First-principles data

DFT-r2SCAN run on Cu2ZnGeO4 [P2/c, #13] finished: density = 6.19 g/cm³, energy above competing phases = 20 meV/atom, cohesive energy = 4.34 eV/atom
DFT-r2SCAN run on Na2Si25C24H15I [P1, #1] finished: density = 2.38 g/cm³, energy above competing phases = 44 meV/atom, cohesive energy = 5.30 eV/atom
DFT-r2SCAN run on MnIn2 [P4/mmm, #123] finished: density = 6.97 g/cm³, cohesive energy = 2.73 eV/atom, states at Fermi level = 0.332 per eV per atom
DFT-r2SCAN run on PdHf8Ge3AsTe8 [R-3m, #166] finished: density = 9.04 g/cm³, cohesive energy = 5.05 eV/atom, states at Fermi level = 0.216 per eV per atom
DFT-r2SCAN run on MgAu2HfO4 [P2/m, #10] finished: density = 10.11 g/cm³, energy above competing phases = 76 meV/atom, cohesive energy = 5.42 eV/atom
DFT-r2SCAN run on FeSi [Pm-3m, #221] finished: density = 6.87 g/cm³, energy above competing phases = 6 meV/atom, cohesive energy = 4.94 eV/atom, states at Fermi level = 0.13 per eV per atom; vs measured: FeSi (P213): density 6.1 g/cm³
DFT-r2SCAN run on CsIr6Zn4As2 [P4/mmm] finished: density = 12.31 g/cm³, energy above competing phases = 107 meV/atom, cohesive energy = 4.49 eV/atom, states at Fermi level = 0.56 per eV per atom
r²SCAN+rVV10 run on Tl2Ge3S4 [P-3m1, #164] finished: density = 6.17 g/cm³, energy above competing phases = 162 meV/atom, cohesive energy = 3.49 eV/atom, states at Fermi level = 0.02 per eV per atom
DFT-r2SCAN run on Li6Cu4Zn4BeSi5S20 [I-4] finished: density = 3.06 g/cm³, energy above competing phases = 14 meV/atom, cohesive energy = 3.90 eV/atom
r²SCAN+U run on NaNi2Al2Ge2SbO12 [C2, #5] finished: density = 4.51 g/cm³, energy above competing phases = 39 meV/atom
DFT-r2SCAN run on Ga3Mo6N4 [P-6m2, #187] finished: density = 8.80 g/cm³, energy above competing phases = 96 meV/atom, cohesive energy = 5.07 eV/atom, states at Fermi level = 0.56 per eV per atom
DFT-r2SCAN run on CsTh2As2P [P-3m1] finished: density = 6.65 g/cm³, energy above competing phases = 7 meV/atom, cohesive energy = 4.94 eV/atom
DFT-r2SCAN run on ScTiTa2C3N [P4/nmm, #129] finished: density = 9.57 g/cm³, energy above competing phases = 45 meV/atom, cohesive energy = 7.67 eV/atom, states at Fermi level = 0.22 per eV per atom
r²SCAN+U run on LiY7Ni7TiF40 [P1] finished: density = 3.94 g/cm³, energy above competing phases = 88 meV/atom
r²SCAN+rVV10 run on CaMgBiI [R-3m] finished: density = 4.87 g/cm³, energy above competing phases = 13 meV/atom, cohesive energy = 3.12 eV/atom
DFT-r2SCAN run on Ba2IrPtSi2 [P21, #4] finished: density = 8.06 g/cm³, energy above competing phases = 42 meV/atom, cohesive energy = 5.29 eV/atom, states at Fermi level = 0.61 per eV per atom
r²SCAN+rVV10 run on Be2InAsTe2 [Cc, #9] finished: density = 5.31 g/cm³, energy above competing phases = 13 meV/atom, cohesive energy = 3.50 eV/atom
DFT-r2SCAN run on Nb4SiS4 [Ibam, #72], spin-restricted finished: density = 4.55 g/cm³, cohesive energy = 5.77 eV/atom, states at Fermi level = 0.074 per eV per atom
DFT-r2SCAN run on BaLaPd2 [Amm2, #38] finished: density = 7.14 g/cm³, energy above competing phases = 61 meV/atom, cohesive energy = 4.20 eV/atom, states at Fermi level = 0.65 per eV per atom
DFT-r2SCAN run on Sr3Ge2As4 [P2/m, #10] finished: density = 4.78 g/cm³, cohesive energy = 3.64 eV/atom, states at Fermi level = 0.059 per eV per atom
r²SCAN+U run on K3Ni2IO9 [P63/mmc, #194] finished: density = 3.85 g/cm³, energy above competing phases = 95 meV/atom
r²SCAN+rVV10 run on Ba2P [Fm-3m, #225] finished: density = 4.55 g/cm³, cohesive energy = 3.71 eV/atom, states at Fermi level = 0.816 per eV per atom
DFT-r2SCAN run on TlBa2SbO6 [Fm-3m, #225] finished: density = 7.75 g/cm³, cohesive energy = 4.68 eV/atom
DFT-r2SCAN run on Ti5Os2O2 [P4/mmm] finished: density = 9.46 g/cm³, energy above competing phases = 72 meV/atom, cohesive energy = 6.61 eV/atom, states at Fermi level = 0.38 per eV per atom
DFT-r2SCAN run on SmRu2Si2 [P21/m, #11] finished: density = 8.11 g/cm³, energy above competing phases = 98 meV/atom, states at Fermi level = 0.55 per eV per atom
DFT-r2SCAN run on AlZr3Ti5WO20 [P1, #1] finished: density = 5.48 g/cm³, energy above competing phases = 26 meV/atom, cohesive energy = 6.93 eV/atom
DFT-r2SCAN run on CsLi17Nb18O36 [P-3, #147] finished: density = 5.62 g/cm³, energy above competing phases = 24 meV/atom, cohesive energy = 5.98 eV/atom
r²SCAN+rVV10 run on TiS3 [P21/m] finished: density = 3.22 g/cm³, energy above competing phases = -24 meV/atom, cohesive energy = 4.68 eV/atom; vs measured: density 3.22 g/cm³ (pycnometry)
r²SCAN+rVV10 run on CsRbAl2Te4 [C2/c, #15] finished: density = 4.25 g/cm³, energy above competing phases = 4 meV/atom, cohesive energy = 3.38 eV/atom
DFT-r2SCAN run on MnAs2 [Pa-3, #205] finished: density = 6.10 g/cm³, energy above competing phases = 45 meV/atom, cohesive energy = 3.24 eV/atom, states at Fermi level = 0.17 per eV per atom
r²SCAN+U+rVV10 run on Cu2WO4 [I-42d, #122] finished: density = 6.82 g/cm³, energy above competing phases = 175 meV/atom
r²SCAN+rVV10 run on β-Ag3VO4 finished: density = 6.11 g/cm³, energy above competing phases = 46 meV/atom, cohesive energy = 4.46 eV/atom